Simulation summary

the aqueous oxidation of the Ge-Se bond of GeH2(OH)-SeGeH3 (a cluster model of GeSe) by H2O2, 3 further explicit waters, etchant at 1 mol/L, a second alternative to the lowest path found, multistep oxidation | ωB97M-V/SMD//B3LYP-D4 (remark: this method missed its lab check; probably too high, as this functional overestimates saddles with a long O-O bond) | activation free energy at 25 °C (largest rise from the reactants or any earlier minimum) 149.6 kJ mol⁻¹
aqueous Si-N acid hydrolysis of Si(NH2)3-NH2 (SiN cluster model) with H3O⁺, 6 additional explicit water molecules, 1 M etchant, associative mechanism | LC-ωPBE-D3(BJ)/SMD//B3LYP-D4 (remark: this method missed its lab check; ωB97M-V's Si-N barriers are far below those from measured etch rates) | free energy of activation ΔG_act (25 °C, max. rise from reactants or any prior minimum, even off-path) 43.4 kJ mol⁻¹ | log10(k_Eyring/s⁻¹) per bond at 25 °C with 1 mol/L etchant 5.2
the aqueous cleavage of the Si-O bond of SiF3-OSiH3 (a cluster model of SiO2) by NH2OH (by its O), 3 further explicit waters, etchant at 1 mol/L, an alternative to the lowest path found, associative path | LC-ωPBE-D3(BJ)/SMD//B3LYP-D4 (remark: this method missed its lab check) | activation free energy at 25 °C (largest rise from the reactants or any earlier minimum) 47.6 kJ mol⁻¹
OH⁻-mediated Si–N bond scission in the SiCN model cluster SiF3-NHSi(CH3)3 in water, 3 additional explicit water molecules, 1 M etchant, associative mechanism | PBE0-D3(BJ)/SMD//B3LYP-D4 (remark: this method missed its lab check; another path, with a much lower barrier, may be taken instead; ωB97M-V's Si-N barriers are far below those from measured etch rates) | activation free energy at 25 °C (largest rise from the reactants or any earlier minimum) 42.2 kJ mol⁻¹ | log10(k_Eyring/s⁻¹) per bond at 25 °C with 1 mol/L etchant 5.4
silicon–oxygen bond rupture by HF together with a second HF in water for the Si(OSiH3)(CH3)2–OSiH3 cluster representing a low-k organosilicate, 1 M pre-complexed etchant, +3 explicit H2O, associative route, alternative to the lowest route found | ωB97M-V/SMD//B3LYP-D4 (remark: this method missed its lab check) | activation free energy at 25 °C (largest rise from the reactants or any earlier minimum) 78.2 kJ mol⁻¹
aqueous reaction of H3PO4 with SiF3–N(SiH3)2 (a molecular model of silicon nitride) to cleave the Si–N linkage, 2 extra explicit H2O, [etchant] = 1 M, associative alternative to the lowest pathway found | LC-ωPBE-D3(BJ)/SMD//B3LYP-D4 (remark: this method missed its lab check; ωB97M-V's Si-N barriers are far below those from measured etch rates) | activation free energy at 25 °C (largest rise from the reactants or any earlier minimum) 34.5 kJ mol⁻¹
aqueous Si-N scission of Si(NH2)(OH)2-N(SiH3)2 (SiN cluster model) by 2 HF, 1 M pre-complexed etchant, +3 explicit H2O, associative route, alternative to the lowest route found | LC-ωPBE-D3(BJ)/SMD//B3LYP-D4 (remark: this method missed its lab check; ωB97M-V's Si-N barriers are far below those from measured etch rates) | activation free energy at 25 °C (largest rise from the reactants or any earlier minimum) 32.4 kJ mol⁻¹
the aqueous cleavage of the Ge-O bond of Ge(OH)3-OGe(OH)3 (a cluster model of GeO2) by HF2⁻, 2 further explicit waters, etchant at 1 mol/L, associative path | LC-ωPBE-D3(BJ)/SMD//B3LYP-D4 (remark: this method missed its lab check) | activation free energy at 25 °C (largest rise from the reactants or any earlier minimum) 20.0 kJ mol⁻¹ | log10(k_Eyring/s⁻¹) per bond at 25 °C with 1 mol/L etchant 9.3
ethylenediamine-assisted hydrolysis of the Si–C bond in the low-k organosilicate cluster model Si(OH)2F–CH3 in aqueous solution, 3 additional explicit water molecules, 1 M etchant, associative mechanism | r2SCAN-D4/SMD//B3LYP-D4 (remark: this method missed its lab check) | activation free energy at 25 °C (largest rise from the reactants or any earlier minimum) 121.5 kJ mol⁻¹ | log10(k_Eyring/s⁻¹) per bond at 25 °C with 1 mol/L etchant -8.5
wet-etch step in which HF, with H3O⁺ present, breaks the Si-Si bond of SiF2-Si on an edge of a ten-atom silicon cluster terminated by H (cluster model of the (100) Si face), in aqueous solution, 1 M pre-complexed etchant, +3 explicit H2O, associative route, alternative to the lowest route found | ωB97M-V/SMD//B3LYP-D4 (remark: this method missed its lab check) | activation free energy at 25 °C (largest rise from the reactants or any earlier minimum) 93.6 kJ mol⁻¹
aqueous cleavage of the Si-O bond of Si(OH)3-OB(OH)3⁻ (a cluster model of borosilicate glass) by HF with H3PO4, 1 M pre-complexed etchant, +3 explicit H2O, associative route | PBE0-D3(BJ)/SMD//B3LYP-D4 (remark: this method missed its lab check) | activation free energy at 25 °C (largest rise from the reactants or any earlier minimum) 62.0 kJ mol⁻¹ | log10(k_Eyring/s⁻¹) per bond at 25 °C with 1 mol/L pre-associated etchant 1.9
reaction of H3PO4(aq) with the low-k SiOCH model cluster Si(OH)F2-CH3 that cleaves the Si–C bond, 3 additional explicit water molecules, 1 M etchant, associative mechanism | ωB97M-V/C-PCM//B3LYP-D4 (remark: this method missed its lab check) | activation free energy at 25 °C (largest rise from the reactants or any earlier minimum) 169.0 kJ mol⁻¹ | log10(k_Eyring/s⁻¹) per bond at 25 °C with 1 mol/L etchant -16.8